Computed values

[r²SCAN+rVV10] monoclinic PaAg2Tl3Se6 (C2/m): E_form = -0.63 eV/atom
[r²SCAN+rVV10] rhombohedral GdNa3I3Br3 (R3): E_form = -1.70 eV/atom